Calculations on an O monovacancy close to the am-SiO$_2$/beta-Ga$_2$O$_3$($\bar{2}$01) heterointerface (distance to interface 2 = 4.2 Å, in a-SiO$_2$, Si coordination number 2) with HSE06 hybrid DFT (remark: one site in one model; this method missed its lab check; includes rebonding) yield a vertical level above valence band of β-Ga2O3 (charge +1 to +2) of 1.00 eV, an E$_{rel}$ (q: +1 → +2, after the vertical transition) of 2.15 eV and a ΔQ = (Σ m$_i$ ΔR_i²)^½ between charge states +2 and +1 of 10.5 amu^½ Å.